First-principles data

Task: estimate the HSE06 hybrid DFT result for CdN6 (C2).
Answer: theoretical bandgap 3.49 eV